Calculated properties

[r2SCAN-D4//ωB97X-D3(BJ)] the gas-phase ion-pair formation e⁻ + ScCl2(NCO) → ScCl(NCO)⁺ + Cl⁻ + e⁻ (remark: not checked against measurements): thermochemical onset at 0 K = 8.46 eV
[r2SCAN-D4//ωB97X-D3(BJ)] gas-phase dissociative ionization e⁻ + Mo(EtCp)(NO) → Mo(EtCp) + NO⁺ + 2 e⁻ (remark: not checked against measurements; a ground state's spin is unsure): thermochemical onset at 0 K = 13.44 eV
[CCSD(T)//ωB97X-D3(BJ)] dissociative attachment of a free electron to SiFBrI2 (gas phase, products SiBrI2⁻ and F) (remark: not checked against measurements): thermochemical onset at 0 K = 3.05 eV
[PBE0-D3(BJ)//ωB97X-D3(BJ)] gas-phase dissociative electron attachment e⁻ + MoCl2(PMe3) → MoCl(PMe3)⁻ + Cl (remark: not checked against measurements): thermochemical onset at 0 K = 3.79 eV
[PBE0-D3(BJ)//ωB97X-D3(BJ)] gas-phase ion-pair formation e⁻ + RuCpCl → RuCl⁺ + Cp⁻ + e⁻ (remark: not checked against measurements): thermochemical onset at 0 K = 10.69 eV
[PBE0-D3(BJ)//ωB97X-D3(BJ)] CO⁺ + Mn(CO) + 2e⁻ fragmentation channel of gas-phase Mn(CO)2 under electron impact (remark: not checked against measurements; a ligand is only loosely held, with no true bond): thermochemical onset at 0 K = 15.06 eV
[ωB97M-V//ωB97X-D3(BJ)] dissociative ionization of gaseous SeO2Cl2 into SeO2Cl + Cl⁺ + 2 e⁻ by electron impact (remark: not checked against measurements): thermochemical onset at 0 K = 14.98 eV
[PBE0-D3(BJ)//ωB97X-D3(BJ)] dissociative ionization of gaseous H2SO4 into HOSO3 + H⁺ + 2 e⁻ by electron impact, parent molecule: sulfuric acid (remark: not checked against measurements): thermochemical onset at 0 K = 18.05 eV
[ωB97M-V//ωB97X-D3(BJ)] dissociative ionization of gaseous CrOCl3 into CrOCl2 + Cl⁺ + 2 e⁻ by electron impact (remark: not checked against measurements): thermochemical onset at 0 K = 14.97 eV
[B2GP-PLYP-D3(BJ)//ωB97X-D3(BJ)] reaction In(OAc)3(g) + e⁻ → In(OAc)2(g) + OAc⁻(g) (remark: not checked against measurements): thermochemical onset at 0 K = 0.97 eV
[r2SCAN-D4//ωB97X-D3(BJ)] electron-impact cracking of IrOF4 gas to IrF4⁺ + O + 2e⁻ (remark: not checked against measurements; a ground state's spin is unsure): thermochemical onset at 0 K = 14.65 eV
[r2SCAN-D4//ωB97X-D3(BJ)] gas-phase dissociative electron attachment e⁻ + GeMe3(vinyl) → GeMe3 + C2H3⁻ (remark: not checked against measurements): thermochemical onset at 0 K = 3.03 eV
[B2GP-PLYP-D3(BJ)//ωB97X-D3(BJ)] gas-phase dissociative electron attachment e⁻ + BEt2Cl → BEtCl⁻ + C2H5 (remark: not checked against measurements): thermochemical onset at 0 K = 3.65 eV
[r2SCAN-D4//ωB97X-D3(BJ)] dissociative ionization of gaseous SnClI2 into SnI2 + Cl⁺ + 2 e⁻ by electron impact (remark: not checked against measurements): thermochemical onset at 0 K = 15.29 eV
[PBE0-D3(BJ)//ωB97X-D3(BJ)] the gas-phase dissociative ionization e⁻ + VCl3(OEt) → VCl2(OEt) + Cl⁺ + 2 e⁻ (remark: not checked against measurements): thermochemical onset at 0 K = 16.10 eV
[ωB97M-V//ωB97X-D3(BJ)] gas-phase dissociative electron attachment e⁻ + CuCp(N2) → Cu(N2) + Cp⁻ (remark: not checked against measurements; a ligand is only loosely held, with no true bond): thermochemical onset at 0 K = 1.53 eV